Computed values

HSE06 on r²SCAN geometries gives an O atom (neighbours Ga at 1.85 Å (which has 4 O), Ga at 1.95 Å (5 O), In at 2.10 Å (5 O); 2.66 Å from the defect) at an O vacancy (charge 0; the missing O was bonded to 3 In and 1 Ga; nearest metals Ga at 1.6 Å, In at 1.8 Å, In at 2.6 Å, In at 2.7 Å and Ga at 3.2 Å) in amorphous 1:4:1 indium-gallium-zinc oxide (remark: such values missed their lab check; a learned potential made the glass) a quadrupole coupling C_Q of ¹⁷O of 3.09 MHz and a field-gradient asymmetry η of 0.41.